First-principles data

optB88-vdW//rev-vdW-DF2 predicts that splitting of BHOC(CH3)(CHC(CH3)(O))* on Mo(321) into co-product adsorbates acetylacetonate (acac*) and BH* (acac: acetylacetonate) (remark: not checked against measurements) has a reaction energy at infinite separation of the adsorbed species of -0.34 eV.
HSE06 gives an O vacancy with added S near the interface of amorphous Al2O3 on amorphous InGaZnO4 (6.4 Å into the amorphous InGaZnO4 from interface 1) (remark: one site in one model; the defect moves or rebonds away from this site; a lower structure may be missing; not checked against measurements) a S binding energy with EF at the conduction band edge of a-InGaZnO4 (free-atom reference, positive = bound) of 2.50 eV.
HSE06//r²SCAN+rVV10 predicts that initially bare Si0.5Ge0.5(100), with buckled dimers (p(2×2)), after adsorbing 3.3 Br per nm² (1.23 nm² surface cell) (remark: one random arrangement of the alloy; r2SCAN+rVV10 missed its lab check on level shifts) has a highest occupied energy level in the top half of the slab with respect to vacuum of -5.97 eV and a LUMO level of the upper half of the slab relative to vacuum of -5.05 eV.
r²SCAN+rVV10//rev-vdW-DF2 gives the elementary step CH_ads → C_ads + H_ads at the Si-terminated Mo5Si3(110) surface (remark: not checked against measurements) a reaction energy at infinite separation of the adsorbed species of 0.65 eV.
r²SCAN predicts that a Zn atom (bonded to 5 O; to 3 O without the defect; 3.44 Å from the defect) at interstitial H (charge -1; as a hydroxyl; nearest metals Ga at 2.5 Å, In at 2.8 Å, Zn at 2.8 Å, Zn at 3.2 Å and Ga at 3.3 Å) in In-Ga-Zn oxide (amorphous, 3:1:2 metal atomic ratio) (remark: not checked against measurements; a learned potential made the glass; it may ionize in a larger cell; metals trap two of the electrons, and in HSE06 such forms are almost never as stable as charge +1; without the cell's charged background, about 0.2 eV higher per unit of positive charge; with the core hole its sign may differ) has a Zn 1s BE shift (initial state only) vs. mean Zn BE of the defect-free film of 0.29 eV and a defect-induced initial-state shift in the Zn 1s binding energy of the same atom of -0.44 eV.
HSE06 on r²SCAN geometries gives Si-substituted GaN (P63mc, Ga-site dopant fraction 6.25%, dopant concentration 2.7×10²¹ cm⁻³) (periodic charge-neutral doping, pristine r2SCAN lattice constants, SOC not included) (remark: this method missed its lab check) a computed change in Eg with doping (host-like valence edge to host-like conduction edge) of -0.274 eV.
HSE06 gives the (B_C–B_C) defect complex in 4H-silicon carbide (4H polytype, charge -1, spin 1/2, on the quasi-cubic site of C and the quasi-cubic site of C, about Cs symmetry, nucleus: Si with 3 C at 1.89 to 1.91 Å and 1 B at 1.92 Å, 1.92 Å from the atom with the most spin, mean of 2 alike) (remark: the isotropic part lacks core polarization) a ²⁹Si a_iso of 14.8 MHz and an anisotropic HF interaction constant b for ²⁹Si (defined by A∥ = a + 2b) of 0.39 MHz.
ωB97M-V/SMD//B3LYP-D4 gives the first transition state in the aqueous cleavage of the Si-O bond of Si(C2H5)(OH)2-OSiH3 (a cluster model of a low-k film or a silane's monolayer) by water (3 further explicit waters, in pure water, associative path; at this point: Si-O forms and 2 H transfers) a Si(central)–O(leaving) Wiberg index of 0.54, a net atomic charge of the silicon centre from intrinsic atomic orbitals of 1.75 e, a leaving-oxygen IAO charge of -1.04 e and a Wiberg bond index of the forming Si–O bond of 0.48.